Os3As2S4 (P2_1/c)
functional: DFT (r2SCAN)
modulus of rigidity (G): 121 GPa
modulus of elasticity: 294 GPa

Pd3RhSi2 (P-62m)
functional: DFT (r2SCAN)
modulus of rigidity (G): 49 GPa
modulus of elasticity: 136 GPa

TiGeSi (Cmcm)
functional: DFT (PBEsol)
modulus of rigidity (G): 97 GPa
modulus of elasticity: 233 GPa

V15TlF48 (P-1)
functional: r2SCAN+U
modulus of rigidity (G): 34 GPa
modulus of elasticity: 75 GPa

TaTlK3O3F3 (I4mm)
functional: r2SCAN+rVV10
modulus of rigidity (G): 24 GPa
modulus of elasticity: 64 GPa

CsK3LaBi3S8 (R-3m)
functional: DFT (r2SCAN)
modulus of rigidity (G): 23 GPa
modulus of elasticity: 58 GPa

LaNaTe2 (R-3m)
functional: r2SCAN+rVV10
modulus of rigidity (G): 18 GPa
modulus of elasticity: 45 GPa

Ga4Ni6Mg9O21 (P-1)
functional: r2SCAN+U
modulus of rigidity (G): 110 GPa
modulus of elasticity: 272 GPa

V5CrF24 (P2)
functional: r2SCAN+rVV10
modulus of rigidity (G): 24 GPa
modulus of elasticity: 58 GPa

Pt5Ca (P6/mmm)
functional: DFT (r2SCAN)
modulus of rigidity (G): 80 GPa
modulus of elasticity: 209 GPa

SiC (Pbam)
functional: r2SCAN+rVV10
modulus of rigidity (G): 190 GPa
modulus of elasticity: 445 GPa
experiment: SiC (6H, P63mc): Young's modulus = 442 GPa (ceramic, 298 K, hot-pressed SiC-N grade, minor sintering additives, about 0.6 wt% O); SiC (alpha, P63mc): shear modulus = 180 GPa (ceramic, 298 K, sintered, nearly fully dense, B and C sintering aids)

ZnBeFe14 (P4/mmm)
functional: DFT (r2SCAN)
modulus of rigidity (G): 51 GPa
modulus of elasticity: 138 GPa

Ta7Ba8O24 (P-3m1)
functional: DFT (r2SCAN)
modulus of rigidity (G): 77 GPa
modulus of elasticity: 198 GPa

Sn2GaSb (I-42d)
functional: r2SCAN+rVV10
modulus of rigidity (G): 27 GPa
modulus of elasticity: 68 GPa

MgCsSb (P4/nmm)
functional: DFT (r2SCAN)
modulus of rigidity (G): 12 GPa
modulus of elasticity: 31 GPa

GaSbO4 (P2_12_12)
functional: DFT (r2SCAN)
modulus of rigidity (G): 100 GPa
modulus of elasticity: 258 GPa

ZrHfInLiS6 (C2/c)
functional: r2SCAN+rVV10
modulus of rigidity (G): 25 GPa
modulus of elasticity: 64 GPa

NiFeMn2Ge2 (P2_1/m)
functional: DFT (r2SCAN)
modulus of rigidity (G): 47 GPa
modulus of elasticity: 126 GPa

LiZnGeO2(BO3) (Pbam)
functional: DFT (r2SCAN)
modulus of rigidity (G): 75 GPa
modulus of elasticity: 194 GPa

Ru3Co (P6_3/mmc)
functional: DFT (r2SCAN)
modulus of rigidity (G): 158 GPa
modulus of elasticity: 401 GPa

SeO2 (Pna2_1)
functional: r2SCAN+rVV10
modulus of rigidity (G): 16 GPa
modulus of elasticity: 38 GPa

MoCu2Te4 (I-42m)
functional: r2SCAN+rVV10
modulus of rigidity (G): 18 GPa
modulus of elasticity: 44 GPa

WCo2Zn (Fm-3m)
functional: DFT (r2SCAN)
modulus of rigidity (G): 110 GPa
modulus of elasticity: 286 GPa

Zn3Na4S5 (Pnma)
functional: DFT (r2SCAN)
modulus of rigidity (G): 26 GPa
modulus of elasticity: 67 GPa

W7Ta2 (P-1)
functional: DFT (r2SCAN)
modulus of rigidity (G): 130 GPa
modulus of elasticity: 340 GPa

WLaB4 (Pbam)
functional: DFT (r2SCAN)
modulus of rigidity (G): 177 GPa
modulus of elasticity: 411 GPa

Mn5Co3B32 (P2/m)
functional: DFT (r2SCAN)
modulus of rigidity (G): 221 GPa
modulus of elasticity: 522 GPa

KCu3Ni3ScP8O28 (P2)
functional: r2SCAN+U
modulus of rigidity (G): 59 GPa
modulus of elasticity: 152 GPa

Ir3W (Pmmn)
functional: DFT (r2SCAN)
modulus of rigidity (G): 206 GPa
modulus of elasticity: 523 GPa

PdSbO4 (I4_1md)
functional: DFT (r2SCAN)
modulus of rigidity (G): 67 GPa
modulus of elasticity: 179 GPa

Bi2Co3Mn3 (P-6m2)
functional: DFT (r2SCAN)
modulus of rigidity (G): 26 GPa
modulus of elasticity: 69 GPa

Zr2BeSiTe2 (P-4m2)
functional: DFT (r2SCAN)
modulus of rigidity (G): 29 GPa
modulus of elasticity: 69 GPa